First-principles data

monoclinic H2SO4 (space group C2/c) | HSE06 | theoretical Eg (direct) 8.73 eV | theoretical energy gap including spin-orbit interaction 8.37 eV
perovskite CaRhO3 | r2SCAN | intraband plasma frequency 1.66 eV | rms band velocity at the Fermi level 1.84 ×10⁵ m/s | bulk resistivity × electron mean free path 37.0 ×10⁻¹⁶ Ω m² | smallest intraband plasma frequency 1.57 eV | largest principal value of ωp 1.71 eV | ρ0λ along the best axis 34.2 ×10⁻¹⁶ Ω m²
monoclinic Zn2GeF8 (space group C2/m) | r2SCAN | electron effective mass 0.49 m₀
monoclinic Hg2In3TiCl6 (space group C2/m) | r2SCAN+U+rVV10 | first-neighbor distance r(Ti–Cl) 2.42 Å | first-neighbor distance r(Hg–In) 2.74 Å
NaRa2PuO6 (space group Fm-3m) | r2SCAN | me* (DOS) 26 m₀ | Nc at 300 K 3.3e+21 cm⁻³ | E(next same-spin CB) − E(lowest CB) 0.00 eV | mh* 7.3 m₀ | m*_DOS,h 13 m₀ | effective DOS Nv (T = 300 K) 1.1e+21 cm⁻³
maricite NaFePO4 | r2SCAN+U | me* (DOS) 9.5 m₀ | Nc at 300 K 7.3e+20 cm⁻³ | E(next same-spin CB) − E(lowest CB) 0.13 eV | mh* 29 m₀ | m*_DOS,h 23 m₀ | effective DOS Nv (T = 300 K) 2.8e+21 cm⁻³
cubic SrCaFeSnO6 (space group F-43m) | r2SCAN+U | modulus of the Fe atomic spin moment with SO coupling 3.53 μ_B | net μ_spin (SOC) 4.00 μB per formula unit
tetragonal MnPdPtGa (space group I-4m2) | r2SCAN + spin-orbit coupling | MAE/V 4.94 MJ/m³ | MCA energy 1.8 meV per magnetic atom
orthorhombic CrPd5Pt2 (space group Pbam) | r2SCAN | modulus of the Cr atomic spin moment with SO coupling 3.14 μ_B
CaTaRh2 (space group P4/mmm) | r2SCAN | L* value 73 | color coordinate a* -1 | b* value -4 | chroma C* 4
monoclinic C16H17ClO2Sn (space group Cc) | r2SCAN+rVV10 | principal EFG component Vzz at the Sn site 48.1 ×10²¹ V/m² | ηQ(Sn) 0.13 | principal EFG component Vzz at the Cl site 36.7 ×10²¹ V/m² | ηQ(Cl) 0.01 | magnitude of the Cl quadrupole coupling constant 72.5 MHz | highest-frequency Cl NQR line 36.2 MHz
rhombohedral Sc2Co3Ir (space group R-3m) | r2SCAN | intraband plasma frequency 3.58 eV | rms band velocity at the Fermi level 3.14 ×10⁵ m/s | bulk resistivity × electron mean free path 13.9 ×10⁻¹⁶ Ω m² | smallest intraband plasma frequency 3.49 eV | largest principal value of ωp 3.62 eV | ρ0λ along the best axis 13.7 ×10⁻¹⁶ Ω m²
hexagonal ordered Ba0.5Sr0.5Sb (space group P-62m) | HSE06 | theoretical Eg (direct) 1.20 eV | theoretical energy gap including spin-orbit interaction 0.42 eV | theoretical direct band gap with SOC 1.17 eV
Mg2CoWO6 (space group R3) | r2SCAN+U | stiffness coefficient c11 278 GPa | stiffness coefficient c12 122 GPa | stiffness coefficient c13 86.1 GPa | stiffness coefficient c33 252 GPa | stiffness coefficient c44 58.8 GPa | stiffness coefficient c14 18.6 GPa
monoclinic Sc4Hf2Sn3C3 (space group C2/c) | r2SCAN | DOS at EF with SOC 0.30 per eV per atom
monoclinic Pt5Cu2 (space group C2/c) | r2SCAN | ρ × λ (worst axis) 17.0 ×10⁻¹⁶ Ω m²